Simulation summary

Task: estimate the HISS result for a (112̄0) slab of Cu₂NiCo in #166 (d_slab = 6.2 Å).
Answer: calculated band gap 0.00 eV

Q: What does r²SCAN+D3(BJ) give for a two-dimensional crystal of digallium trisulfide in #36 (1 monolayer)?
A: The ionisation energy is 6.93 eV.

Q: What does r2SCAN meta-GGA give for a (110) slab of Al₂SbBi in #122 (d_slab = 8.8 Å)?
A: The electron affinity is 3.93 eV.

Task: estimate the DFT-LDA result for a two-dimensional crystal of scandium oxide bromide in #59 (1 monolayer).
Answer: m_e* 1.01 mₑ

Task: estimate the r2SCAN meta-GGA result for Sc6O5 in C2/m.
Answer: D(E) averaged from about 0.4 eV below to about 0.4 eV above E_F 0.482 states/eV per atom, VRH shear modulus G 83.40 GPa, aggregate Young's modulus Y (VRH) 214.2 GPa, Poisson's ratio (Voigt–Reuss–Hill average) 0.284, longitudinal wave speed c_L in a polycrystal 7.960 km/s and polycrystalline transverse sound velocity 4.370 km/s

Q: What does HSE12 give for the (100) surface of Ga6PAs5 in C2 (6.0 Å film)?
A: The calculated band gap is 1.14 eV.

Q: What does DFT (PBEsol) give for Sb substituting for S in Ba3Cr2S6 in R-3c (1 in 24) (remark: not the ground state)?
A: The net spin magnetization integrated over the cell is 23 Bohr magnetons and the maximum site-projected spin moment is 2.788 Bohr magnetons.

Q: What does PET-OMat-S (machine-learned potential) give for the Al_Si⁰ defect in AlRhRuSi in #216 (32-atom supercell, referenced to the pure elements)?
A: The energy of formation is -0.99 eV.

Q: What does HSE06 hybrid DFT give for Mo₂W₂TiTa in #139?
A: The ΔE_f is -0.10 eV per atom.

Task: estimate the DFT (PBEsol) result for a (001)-oriented film of Mo₂Nb₂Zr (slab thickness of about 9 Å, surface indexed in the ordered cell).
Answer: D(E) averaged from about 0.2 eV below to about 0.2 eV above E_F 1.148 states/eV per atom

Task: estimate the r2SCAN meta-GGA result for Zr4In2N in I41/amd.
Answer: D(E) averaged from about 0.4 eV below to about 0.4 eV above E_F 0.568 states/eV per atom

Q: What does DFT (PBEsol) give for Au₃Ag₃O₄ in #166?
A: The V/N is 16.0 Å³/atom.

Task: estimate the PBEsol+DMFT result for In substituting for Al in L12 TiAl3 in Pm-3m (1 in 24).
Answer: largest long-lived d-shell local moment in the paramagnetic state 0.179 Bohr magnetons and maximum equal-time d-shell moment 1.655 Bohr magnetons

Task: estimate the DFT-LDA result for the S_Sb⁰ defect (site 3 of 3) in a sheet of Sb₆STe₈ (calculated in a cell of 30 atoms) (remark: doubtful).
Answer: vacuum work function 5.34 eV

Q: What does DFT (PBEsol) give for GaLiK₂P₂ in #72?
A: The bulk modulus is 29 GPa.

Q: What does TM give for LaY₆SbO₁₂ in #148?
A: The hole effective mass (harmonic mean over directions) is 1.863 mₑ.

Q: What does r2SCAN meta-GGA give for a (001) slab of FeAs₄ in #12 (d_slab = 9.3 Å)?
A: The average distance from each atom to its closest neighbor is 2.336 Å, the geometric slab thickness excluding atomic radii is 7.788 Å and the minimum atomic pair distance r_min is 2.303 Å.

Q: What does HSE06 hybrid DFT give for the B_C defect in Ti₄C₂PSe in #187 (1/8 substitution)?
A: The D(E) averaged from about 0.4 eV below to about 0.4 eV above E_F is 0.335 states/eV per atom.

Task: estimate the DFT (PBEsol) result for Al₇Cr in #225.
Answer: D(E) averaged from about 0.4 eV below to about 0.4 eV above E_F 0.515 states/eV per atom, near-E_F spin polarization -2.60 % and maximum site-projected spin moment 2.750 Bohr magnetons

Q: What does HISS give for Ga₂Nb₂Hf in #127?
A: The calculated band gap is 0.00 eV.

Q: What does HSE06 hybrid DFT give for a (001) slab of marrite (PbAgAsS₃) (d_slab = 3.6 Å)?
A: The calculated direct gap E_g,dir is 2.567 eV.

Q: What does TASK give for a two-dimensional crystal of Pb₂CaO₂Cl₂?
A: The ionisation energy is 6.35 eV.

Task: estimate the r²SCAN-L result for BiSbTe₃ in #12 (remark: doubtful: it relaxed to a cell whose proportions differ from the given one's by over 8%).
Answer: D(E) averaged from about 0.4 eV below to about 0.4 eV above E_F 0.202 states/eV per atom

Q: What does vdW-DF-cx give for IrMnCaO₄ in #10?
A: The ΔE_f is -1.87 eV per atom.